Simulation summary

| Compound | Space group | Case | Method | Result |
|---|---|---|---|---|
| BaCsI3 | Pnma | uniaxial strain ∥ [001]: -2.25%, transverse dimensions constant | DFT-r2SCAN | average nearest-neighbor distance ⟨d_NN⟩ 3.522 angstrom; d_min(Ba–first shell) 3.403 angstrom; longest Ba–neighbour distance in the first coordination sphere 3.707 angstrom |
| NbSiCSn | Cm | on the lattice of GeSiCSn | DFT-PBEsol | average nearest-neighbor distance ⟨d_NN⟩ 2.198 angstrom; mean distance between the niobium site and the 4 closest atoms 2.789 angstrom |
| hexagonal diamond Si | P63/mmc | +3.6% (0001) biaxial strain, out-of-plane dimension fixed | DFT-PBEsol | average nearest-neighbor distance ⟨d_NN⟩ 2.394 angstrom; d_min(Si–first shell) 2.394 angstrom; longest Si–neighbour distance in the first coordination sphere 2.414 angstrom |
| CoBr2 | - | two-dimensional (2D) nanosheet, using the CoCl2 cell parameters | DFT-r2SCAN | average nearest-neighbor distance ⟨d_NN⟩ 2.539 angstrom; height difference Δz between the highest and lowest atoms 3.017 angstrom; mean distance between the bromine site and the 3 closest atoms 2.539 angstrom |
| VTi2Zr2N5 | R-3m | +1.6% (0001) biaxial strain, out-of-plane dimension fixed | DFT-PBEsol | average nearest-neighbor distance ⟨d_NN⟩ 2.172 angstrom; d_min(V–first shell) 2.123 angstrom; longest V–neighbour distance in the first coordination sphere 2.123 angstrom |
| LaScB2O6 | R-3 | +1.5% uniaxial strain along [11-20], other dimensions held | DFT-r2SCAN | average nearest-neighbor distance ⟨d_NN⟩ 1.564 angstrom; d_min(Sc–first shell) 2.116 angstrom; longest Sc–neighbour distance in the first coordination sphere 2.130 angstrom |
| Al2PAs | R3m | +3% biaxial strain in the (0001) plane, other dimensions held | DFT-PBEsol | average nearest-neighbor distance ⟨d_NN⟩ 2.431 angstrom; d_min(P–first shell) 2.394 angstrom; longest P–neighbour distance in the first coordination sphere 2.455 angstrom |
| GeSc2Se2Te2 | - | two-dimensional (2D) nanosheet, ε_biax = -1% in plane | rev-vdW-DF2 | average nearest-neighbor distance ⟨d_NN⟩ 2.749 angstrom; height difference Δz between the highest and lowest atoms 10.63 angstrom; d_min(Sc–first shell) 2.779 angstrom; longest Sc–neighbour distance in the first coordination sphere 2.840 angstrom |
| NiPdCoMn | Pmmm | +1% (001) biaxial strain, out-of-plane dimension fixed | DFT-PBEsol | average nearest-neighbor distance ⟨d_NN⟩ 2.577 angstrom; d_min(Co–first shell) 2.577 angstrom; longest Co–neighbour distance in the first coordination sphere 2.591 angstrom |
| NiCoSi4 | R-3m | uniaxial strain ∥ [1-100]: +1%, transverse dimensions constant | DFT-PBEsol | average nearest-neighbor distance ⟨d_NN⟩ 2.285 angstrom; d_min(Ni–first shell) 2.306 angstrom; longest Ni–neighbour distance in the first coordination sphere 2.396 angstrom |
| CdZnSe2 | P3m1 | +4.5% shear strain between [1-100] and [0001] | DFT-PBEsol | average nearest-neighbor distance ⟨d_NN⟩ 2.491 angstrom; d_min(Zn–first shell) 2.441 angstrom; longest Zn–neighbour distance in the first coordination sphere 2.499 angstrom |
| CoSe | P63/mmc | using the CrSe cell parameters | DFT-PBEsol | average nearest-neighbor distance ⟨d_NN⟩ 2.568 angstrom; mean distance between the cobalt site and the 8 closest atoms 2.649 angstrom |